DFT results

Q: What does DFT-r2SCAN give for a missing O atom near the interface of Al2O3 with 4H-SiC(0001) (5.9 Å into amorphous Al2O3 from interface 1 (Si face, (0001), of 4H-SiC), site bonded to 3 Al) (remark: one site in one model; a metastable level in HSE06; includes a wider rearrangement of the stack; not converged with the cell's size; a lower structure may be missing; the same calculation in HSE06 missed its lab check)?
A: The E_t − E_v (+2/+1), 4H-SiC is 1.60 eV.

Q: What does transition-state theory on r²SCAN+rVV10 give for bis(ethylbenzene)molybdenum adsorbed on a full inhibitor layer of butanethiol (bound by BuSH → C4H9S* + ½ H2; 5.6 per nm²), less one molecule per cell, on bare TiN(100) slab (1.78 nm² slab cell, gas phase at 10 Pa) (remark: not checked against measurements; a structure isn't fully relaxed; its electronic state is in doubt; the reference layer relaxed to a lower form; with estimated vibrations)?
A: The log10 θ_mol,eq (fractional, non-reactive) at 250 °C is -8.5.

Task: estimate the LAK on r²SCAN geometries result for an O atom (bonded to 1 In and 3 Zn at 1.83 to 2.43 Å) in amorphous InGaZnO4 with a low mass density of 4.75 g cm⁻³ (no defects, quench #6) (remark: such values missed their lab check; a learned potential made the glass).
Answer: electric quadrupole coupling constant C_Q of the O-17 nucleus -3.28 MHz

Q: What does PBE0-D3(BJ) give for the gas-phase reaction GaCl2(NCO) → GaCl2 + NCO?
A: The Ga-N bond length to the leaving ligand in the reactant is 1.802 angstrom, the total bond order to the leaving ligand (Wiberg-Mayer analysis) is 0.80, the relaxed force constant of the breaking bond is 333 N/m, the Σq_Bader over the atoms of the leaving ligand, reactant state is -0.61 e and the non-ZPE-corrected dissociation energy to fragments in their unrelaxed geometries is 406 kJ mol⁻¹.